{"compound": "N adatom on the stepped Ru(10-15) surface", "system": "1.0 N atoms/nm², most stable site", "method": "rev-vdW-DF2", "maximum displacement of the host atoms [Å]": 0.19, "lattice distortion energy of the host [eV]": 0.35}
{"compound": "diamond cubic Si", "space_group": "Fd-3m, cubic", "system": "S_{Si}-Pt_{Si}, charge 0, spin 1, about C3v symmetry, nucleus: Pt with 3 Si at 2.32 to 2.33 Å and 1 S at 2.42 Å, part of the defect and with the most spin", "method": "HSE06 hybrid DFT", "remark": "the ground state is unsure; sensitive to the k-mesh", "local spin population from Voronoi analysis [electrons]": 0.498, "integrated s spin density inside the atomic PAW sphere [electrons]": -0.003, "spin-up minus spin-down p occupation in the atom's PAW sphere [electrons]": 0.053, "integrated d spin density inside the atomic PAW sphere [electrons]": 0.151}
{"compound": "fluorinated monoclinic HfO2(-111) with 18.3 × 10¹⁴ F atoms/cm²", "system": "one impact of a neutral 50 eV Ne atom, incident along the normal, on a line that passes 1.14 Å from F 1.0 Å above the top and 1.30 Å from Hf 0.5 Å below the top, slab at 0 K", "method": "r²SCAN molecular dynamics", "remark": "one trajectory, not a mean", "kinetic energy of the retained atoms at the end of the 465 fs run [eV]": 12.50, "final potential energy gain after 465 fs [eV]": 15.40, "energy transferred to the surrounding solid, modelled by damping, over the full 465 fs trajectory [eV]": 22.76}
{"compound": "clean (110) surface of GaP", "system": "etch step *Ga + *PH2 + HBr(g) → *Ga-Br + PH3(g) (HBr turning PH2 into PH3; once the site has reacted with 2 HBr), 1.25 nm² cell", "method": "r²SCAN+rVV10", "remark": "the saddle covers only a later part of the step", "ZPVE correction to the activation barrier from the adsorbed state [eV]": -0.07, "zero-point vibrational energy correction to the TS energy, with separated reactants as the zero of energy [eV]": -0.04}
{"compound": "SiO2 α-quartz (0001) surface with 9.7 geminal SiOH per square nanometre after addition of 2.8 HCl per square nanometre", "system": "one impact of a neutral 50 eV Ar atom, incident along the normal, on a line that passes 1.88 Å from Cl 2.1 Å above the top and 0.48 Å from H 0.6 Å above the top, slab at 0 K", "method": "r²SCAN molecular dynamics", "remark": "not checked against measurements; the slab is thin for this impact; one trajectory, not a mean", "angle between the outgoing direction of the reflected Ar and the surface normal [deg]": 23, "total scattering angle of reflected Ar with respect to the incident beam direction [deg]": 157, "exit angle of the HCl (loose before the impact) ejected from the front (from the normal, the lower of its 2 distinct values) [degrees]": 23, "exit angle of the HCl (loose before the impact) ejected from the front (from the normal, the higher of its 2 distinct values) [degrees]": 43}
{"compound": "CH3OH* → CH3* + OH* on C6H6-precovered Mo(110) (1.7 C6H6/nm²)", "system": "1.75 nm² cell", "method": "r²SCAN+rVV10//rev-vdW-DF2", "remark": "the same calculation in rev-vdW-DF2 missed its lab check on clean surfaces' barriers; the program warned about an electronic state", "ETS − EIS, with the adsorbed reactant as initial state [eV]": 0.96, "reverse Ea relative to isolated adsorbed products [eV]": 3.03}
{"compound": "wurtzite GaN", "system": "Mn_{Ga}-Li_{Ga}, charge -2, Cs symmetry, local vibrational mode: the 5th highest of 8, mainly a stretch of N-Li, in a phonon gap", "method": "r2SCAN meta-GGA", "remark": "its lab check passed, but had no case like this", "ω_harm [cm⁻¹]": 431, "ω_harm (⁶Li substituted for ⁷Li at the defect Li) [cm⁻¹]": 452, "harmonic frequency ω with nitrogen-15 substituted for one nitrogen-14 atom at a distance of 2.13 Å from the defect's lithium [cm⁻¹]": 426}
{"compound": "NbSi2", "space_group": "P6_222, hexagonal", "system": "palladium diffusing by the vacancy mechanism, on Nb's site, paired with a vacancy of Nb, rich limits set by the pure elements or spontaneous vacancies, ignoring other compounds", "method": "r2SCAN meta-GGA", "remark": "this method missed its lab check; an upper bound; diffusion in real samples may be far faster", "Ea for diffusion, equilibrium cv, Nb-rich [eV]": 8.47, "Ea for diffusion, equilibrium cv, Si-rich [eV]": 6.86}
{"compound": "surface-hydroxylated bixbyite-structured In2O3(111) bearing 3.4 bridge-bonded OH per nm²", "system": "Ta atom (in C8H24N4Ta; bonded to 4 N, and to O of the surface) of the adsorbed product of the step O-H* + Ta(NMe2)5 → O-Ta(NMe2)4* + HNMe2, coverage 0.56 per nm²", "method": "r²SCAN+rVV10", "remark": "the product may have lower forms", "minimum Ta–N bond length [Å]": 1.97, "maximum Ta–N bond length [Å]": 2.30, "Ta(adsorbate)-O(surface) bond distance [Å]": 1.82, "height relative to the topmost heavy atom of the surface before adsorption [Å]": 1.8}
{"compound": "the reaction Al(N(CH3)2)2(EtCp)* → Al(N(CH3)2)2* + (EtCp)* on Al-terminated Ni2Al3(10-11)", "method": "harmonic transition-state theory on optB88-vdW//rev-vdW-DF2", "remark": "the same calculation in rev-vdW-DF2 missed its lab check on barriers", "log₁₀(k_−1/s⁻¹), reverse step, per site with θ = 1 for each reacting adsorbate, T = 300 °C": 4.2, "log10 γ at 300 °C, γ = reaction probability per gas-surface collision": 0.0}
{"compound": "reaction Ti(N(CH3)2)3Cp(g) + NH3(g) → TiN(s) + CpH(g) + HN(CH3)2(g) + 2 CH3NCH2(g) + 3/2 H2(g)", "method": "rev-vdW-DF2", "remark": "this method missed its lab check, putting depositions too far uphill", "ZPE-uncorrected reaction energy (electronic energies only) [eV]": 1.77, "Gibbs free energy change at 200 °C for gaseous reactants and products each at 1 bar [eV]": -1.17, "Gibbs free energy change at 300 °C for gaseous reactants and products each at 1 bar [eV]": -1.67, "Gibbs free energy change at 400 °C for gaseous reactants and products each at 1 bar [eV]": -2.17}
{"compound": "SiH3SiHSiH3 on the Ni-terminated (100) surface of δ-Ni2Si (axes b < a < c) bearing 2.9 PF3 species per nm²", "system": "1.05 nm² cell", "method": "optB88-vdW//rev-vdW-DF2", "remark": "the same calculation in rev-vdW-DF2 missed its lab check on clean surfaces; the layer rearranges into a higher form than its reference, and a lower one may exist; an adsorbate has partly split; a bond is so stretched that an adsorbate may be little more than its pieces; an adsorbed state may be short-lived", "ΔΔE_ads vs. clean surface (positive = weaker binding) [eV]": 0.70}
{"compound": "(100)-oriented Si0.5Ge0.5 in the 2×1 dimer reconstruction with one chemisorbed H at every dimer atom", "system": "surface Si atom (bonded to H, 2 Si and Ge, and to B of the adsorbate; 0.2 Å below the adsorbate-free surface's top heavy atom) beside intact adsorbed BH3, coverage 0.82 per nm²", "method": "r²SCAN+rVV10", "remark": "one random arrangement of the alloy", "internuclear distance of the silicon-hydrogen bond [Å]": 1.64, "minimum bond distance r_min(Si–Si) [Å]": 2.34, "length of the longest silicon–silicon bond [Å]": 2.35, "internuclear distance of the silicon-germanium bond [Å]": 2.49, "length of the Si-B bond to the adsorbed species [Å]": 2.23}
{"compound": "amorphous In-Zn mixed oxide with a molar In-to-Zn ratio of 1:3", "system": "Zn atom (bonded to 5 O at 1.94 to 2.43 Å), defect-free, quenched sample 7", "method": "LAK on r²SCAN geometries", "remark": "such values missed their lab check; a learned potential made the glass", "QCC C_Q for Zn-67 [MHz]": 27.8}
{"compound": "Mg at the Σ9 (221)[1-10] symmetric tilt grain boundary in fcc Ir", "system": "substituting for Ir, 4.51 solute atoms per nm²", "method": "r²SCAN + Landauer transport", "remark": "this method missed its lab check on pure metals' clean boundaries; may not be converged", "change in specific resistance relative to the clean grain boundary [fΩ m²]": 0.334, "specific resistance (resistance × area) [fΩ m²]": 0.968, "mean reflection coefficient for electrons [%]": 65.5, "Landauer conductance per unit cross-sectional area [×10¹⁵ S/m²]": 0.6760}
{"compound": "gaseous SiF3(hmds)", "system": "name: (bis(trimethylsilyl)amino)trifluorosilane", "method": "B2GP-PLYP-D3(BJ)//ωB97X-D3(BJ)", "remark": "not checked against measurements; the ion is at best metastable", "vertical photodetachment energy of the anion [eV]": 2.15}
{"compound": "cubic GaAs", "system": "v_{Ga}-Be_{Ga}, net spin 2 μB at charge -2 and 1 μB at charge -3", "method": "r²SCAN + one-dimensional multiphonon theory with HSE06 coupling", "remark": "the pair isn't bound at some charges; other routes probably dominate; such values missed their lab check badly, and real capture can be far faster", "direct nonradiative multiphonon electron capture cross section at room temperature, initial charge state -2 [cm²]": 3.4e-20}
{"compound": "Cl on O's site in amorphous In-Ga-Zn oxide (In:Ga:Zn = 5:1:3)", "method": "r2SCAN meta-GGA", "remark": "a learned potential made the glass; not checked against measurements; the sites that gave a value needn't be typical; some of the neutral vacancies are shallow in r2SCAN, and may ionise in a larger cell", "standard deviation over sites of the Fermi level, counted upwards from the conduction band minimum, at which the ion takes two electrons and parts into a neutral O vacancy and a distant ion (charge +1) [eV]": 0.37}
{"compound": "an O vacancy with added H near the interface of amorphous Al2O3 on bixbyite In2O3(001)", "system": "5.2 Å into the amorphous Al2O3 from interface 1", "method": "HSE06 hybrid DFT", "remark": "one site in one model; one charge is only metastable; the passivant doesn't stay bonded at the defect; the defect moves or rebonds away from this site; includes a wider rearrangement of the stack; its depth differs with its charge; this method missed its lab check", "thermodynamic charge transition level ε(+3/+2) above the valence-band maximum of bixbyite In2O3 [eV]": 6.09}
{"compound": "hydroxyl-terminated α-Al2O3(0001) (15.3 μ-OH/nm²)", "system": "band of the O-H stretch of hydrogen-bonded OH bonded to two Al (one mode per cell) at the reacting site before the step Ru(dmbd)(CO)3 → Ru(dmbd)(CO)2* + CO (dmbd = 2,3-dimethylbutadiene), 1.4 nm² cell", "method": "rev-vdW-DF2", "remark": "not checked against measurements", "per-cell infrared absorption intensity for light polarized normal to the surface [km/mol]": 0.2}
{"compound": "amorphous In-Ga mixed oxide with a molar In-to-Ga ratio of 1:5", "system": "O atom (bonded to 3 Ga; 3.43 Å from the defect) at interstitial H (charge -1; as a hydroxyl; nearest metals Ga at 2.6 Å, In at 2.7 Å, Ga at 2.8 Å, Ga at 3.1 Å and Ga at 3.2 Å)", "method": "LAK on r²SCAN geometries", "remark": "such values missed their lab check; a learned potential made the glass; metals trap two of the electrons, and in HSE06 such forms are almost never as stable as charge +1; includes a lasting rearrangement of the glass", "¹⁷O quadrupole coupling constant (C_Q) [MHz]": 5.94}
{"compound": "an O vacancy with added S near the interface of SiO2 on the polar faces of 4H-SiC", "system": "0.7 Å into the amorphous SiO2 from interface 2, the C face, (000-1), of 4H-SiC against SiO2", "method": "HSE06 hybrid DFT", "remark": "one site in one model; one charge is only metastable; this method missed its lab check", "0/-1 trap level above the valence band edge of 4H-SiC [eV]": 4.26, "0/-2 trap level above the valence band edge of 4H-SiC [eV]": 4.01, "-1/-2 trap level above the valence band edge of 4H-SiC [eV]": 3.75}
{"compound": "bulk Ge (Fd-3m) containing Zn_Ge defects at a site fraction of 0.781% (3.4×10²⁰ cm⁻³)", "system": "periodic array of neutral dopants, at the undoped r2SCAN lattice, no spin-orbit coupling, conduction band edge taken at L", "method": "TASK on r²SCAN geometries", "remark": "the same calculation in HSE06 missed its lab check; the mass is rough, as the band is strongly mixed", "optical effective mass of the valence-band holes [m₀]": 0.284, "unscreened free-carrier plasma energy [eV]": 1.82}
{"compound": "amorphous mixed oxide of indium, gallium and zinc in the atomic proportions 1:4:1", "system": "O atom (of a hydroxyl; neighbours Ga at 1.87 Å (which has 4 O), Ga at 2.15 Å (5 O), In at 2.34 Å (6 O); H at 0.995 Å; 1.0 Å from the defect) at interstitial H (charge +1; as a hydroxyl; nearest metals Ga at 2.2 Å, Zn at 2.4 Å, Ga at 2.7 Å, In at 2.8 Å and In at 2.9 Å)", "method": "r²SCAN with a full core hole", "remark": "such values missed their lab check; a learned potential made the glass", "O K-edge XANES onset shift (same atom, with defect minus without) [eV]": 1.90, "O K-edge XAS centroid shift vs. the same atom in the defect-free structure [eV]": 0.97}
{"compound": "AlSb (F-43m) with Be on 3.12% of the Al sites (5.4×10²⁰ cm⁻³)", "system": "periodic array of neutral dopants, at the undoped r2SCAN+rVV10 lattice, no spin-orbit coupling", "method": "LAK on r²SCAN geometries", "remark": "not checked against measurements", "Fermi level depth below the valence band maximum (undoped host, rigid-band approximation, same hole concentration) [eV]": 0.180, "rigid-band DOS at EF of the host at the same p-type carrier concentration [per eV per cm³]": 4.5e+21}
{"compound": "amorphous In-Zn mixed oxide with a molar In-to-Zn ratio of 1:5", "system": "Zn atom (bonded to 4 O; 3.19 Å from the defect) at an O vacancy holding one H (charge +1; as H on metal; the missing O was bonded to 1 In and 3 Zn; nearest metals Zn at 2.0 Å, Zn at 2.2 Å, In at 2.6 Å, Zn at 2.7 Å and Zn at 3.2 Å)", "method": "HSE06 on r²SCAN geometries", "remark": "such values missed their lab check; a learned potential made the glass", "QCC C_Q for Zn-67 [MHz]": 34.3}
{"compound": "m-ZrO2", "system": "Nb_{Zr}-Cl_{O}, charge 0, spin 1, on the O site with 3 Zr at a mean 2.09 Å, about C1 symmetry, nucleus: O with 3 Zr at 2.14 to 2.22 Å and 1 Nb at 2.18 Å, 2.18 Å from the atom with the most spin", "method": "r²SCAN on HSE06 geometries", "¹⁷O quadrupolar coupling constant CQ [MHz]": 0.58, "local spin population from Voronoi analysis [electrons]": 0.065}
{"compound": "CH3 adsorbed on Al/Ni-terminated NiAl(110) precovered with 22.4 Ni per nm²", "system": "0.94 nm² cell", "method": "rev-vdW-DF2", "remark": "the surface itself rearranges; the program warned about an electronic state; the layer rearranges into a lower form than its reference", "shortest C-Ni distance (adsorbate C, surface Ni) [Å]": 2.00, "r_max(C–H), adsorbate-internal bonds [Å]": 1.12}
{"compound": "AlAs", "space_group": "F-43m, cubic", "system": "cleavage along the (111) plane, cut between atomic planes 2.46 Å apart, with Al outermost on one side and As on the other", "method": "r2SCAN meta-GGA", "remark": "on a k-mesh that may miss the band edges", "theoretical bandgap at a rigid opening displacement of 0.15 Å [eV]": 1.86, "theoretical bandgap at a rigid opening displacement of 0.3 Å [eV]": 1.74, "theoretical bandgap at a rigid opening displacement of 0.45 Å [eV]": 1.58, "theoretical bandgap at a rigid opening displacement of 0.6 Å [eV]": 1.40, "theoretical bandgap at a rigid opening displacement of 0.65 Å [eV]": 1.33, "theoretical bandgap at a rigid opening displacement of 0.8 Å [eV]": 1.13}
{"compound": "a shorted capacitor of polar (Pca21) Hf0.5Zr0.5O2 (001) between O-ended RuO2(100) electrodes", "system": "8 cation planes thick, ordered alloy, rutile RuO2 strained to fit the film, abrupt single-domain model, polarization counted from cubic fluorite, with 1/2 O removed for each outermost cation at its top interface, polarized away from the top interface, at the interface that the polarization points away from", "method": "r²SCAN+rVV10", "remark": "not checked against measurements; the film reconstructed here", "d(outermost film cations–first electrode plane) [Å]": 1.55, "buckling Δz of the first electrode plane [Å]": 0.30, "Bader charge summed over the near half of the electrode, per interface area [e/nm²]": -3.20, "average Bader charge of the film's outermost O atoms [e]": -1.16, "maximum O–cation rumpling at the film's termination (positive for O outward) [Å]": 1.09}
{"compound": "amorphous mixed oxide of indium, gallium and zinc in the atomic proportions 2:3:1", "system": "12 Zn atoms, defect-free, quenched sample 4", "method": "r²SCAN with semicore states", "remark": "such values missed their lab check; a learned potential made the glass", "avg. ⁶⁷Zn QCC magnitude (C_Q, all sites) [MHz]": 22.0, "mean absolute ⁶⁷Zn C_Q of the 9 ZnO4 sites [MHz]": 22.6, "mean absolute ⁶⁷Zn C_Q of the 3 ZnO5 sites [MHz]": 20.5}
{"compound": "alpha-quartz GeO2", "space_group": "P3121", "system": "interstitial H next to interstitial H, charge +1, spin 1/2, about C1 symmetry, nucleus: Ge with 4 O at 1.74 to 2.19 Å, with the most spin", "method": "HSE06 hybrid DFT", "remark": "this charge is never the stable one; the isotropic part lacks core polarization", "⁷³Ge hyperfine principal value A1 (ordered by increasing magnitude) [MHz]": -888, "principal HFCC A(⁷³Ge), intermediate in magnitude [MHz]": -891, "principal ⁷³Ge HFCC of greatest magnitude [MHz]": -933}